First-principles data

baddeleyite-type HfO2, Lu–Ta defect pair (Lu_Hf–Ta_Hf), charge 0 by DFT (r2SCAN) (remark: such values missed their lab check) -> initial-state O 1s binding-energy shift from the perfect crystal (one atom 4.1 Å from the defect's centre) -0.15 eV
anatase TiO2 (I41/amd), Zn on Ti's site, charge 0 by DFT (r2SCAN) (remark: such values missed their lab check; metastable, as the same atoms form a lower defect) -> initial-state O 1s binding-energy shift from the perfect crystal (one atom 4.0 Å from the defect's centre) 1.95 eV
ordered Hf0.5Zr0.5O2 (Pc, monoclinic), Si–Sr defect pair (Si_Hf–Sr_Hf), polar orthorhombic phase, Hf and Zr in alternate (001) planes, charge -2 by DFT (r2SCAN) (remark: such values missed their lab check) -> initial-state O 1s binding-energy shift from the perfect crystal (one atom 4.1 Å from the defect's centre) -0.72 eV, initial-state O 1s binding-energy shift from the perfect crystal (one atom 4.2 Å from the defect's centre) -0.60 eV
baddeleyite (ZrO2), Ta–vacancy defect pair (Ta_Zr–v_O), charge -1, on the O site with 4 Zr at 2.15 to 2.27 Å by DFT (r2SCAN) (remark: such values missed their lab check) -> initial-state O 1s binding-energy shift from the perfect crystal (one atom 3.2 Å from the defect's centre, the lower in value of 2 sorts there) -0.17 eV, initial-state O 1s binding-energy shift from the perfect crystal (mean over 2 atoms 3.2 Å from the defect's centre, the higher in value of 2 sorts there) -0.08 eV, initial-state O 1s binding-energy shift from the perfect crystal (one atom 3.4 Å from the defect's centre) -0.24 eV, initial-state O 1s binding-energy shift from the perfect crystal (one atom 3.8 Å from the defect's centre) -0.13 eV, initial-state O 1s binding-energy shift from the perfect crystal (one atom 4.3 Å from the defect's centre) -0.34 eV